NaCeNiSe3 (space group P21/m) was studied in r2SCAN+rVV10, where its site moments (Ce) equals 0.72 μB and its site moments (Ni) equals 1.12 μB.

FeGa5 (space group I4/mcm) was studied in DFT-r2SCAN, where its site moments (Fe) equals 1.78 μB.

Within DFT-r2SCAN, CoPt4 (space group I4/m) is found to have a site moments (Co) of 2.26 μB and a site moments (Pt) of 0.40 μB.

Within r2SCAN+U, Cl8K2NpPb (space group P2/m) is found to have a site moments (Np) of 2.87 μB.

Within r2SCAN+rVV10, RbBe2PuCl8 (space group R-3) is found to have a site moments (Pu) of 4.72 μB.

Cl2S2Yb (space group P-1) was studied in r2SCAN+rVV10, where its site moments (Yb) equals 0.34 μB.

Pt12Ti3V (space group P4/mmm) was studied in DFT-r2SCAN, where its site moments (V) equals 1.83 μB.

Am2AtBr3 (space group P6_3mc) was studied in r2SCAN+rVV10, where its site moments (At) equals -0.04 μB.